DFT results

| formula | space group | case | theory | result | experiment |
|---|---|---|---|---|---|
| MoPt3Se2Te6 | No. 156 | - | r2SCAN+rVV10+SOC | energy of formation -0.08 eV/atom | - |
| Y2O3 | Pbcn | at 10 GPa | HSE06 | calculated smallest direct gap 6.075 eV | Y2O3 (cubic, Ia-3) at ambient pressure: band gap 5.6 eV |
| ordered In0.75Ga0.25Sb | No. 121 | - | GGA-PBEsol | shear modulus (Hill average) 22.69 GPa; Young's modulus (Hill average) 58.21 GPa; elastic constant C11 65.21 GPa; elastic constant C12 34.34 GPa; elastic constant C13 34.45 GPa; elastic constant C33 65.27 GPa | - |
| Al6CoSr | No. 123 | - | PET-OMat-S (machine-learned potential) | shear modulus (Hill average) 44.89 GPa; Young's modulus (Hill average) 110.1 GPa; elastic constant C11 120.9 GPa; elastic constant C12 34.37 GPa; elastic constant C13 44.61 GPa; elastic constant C33 113.6 GPa | - |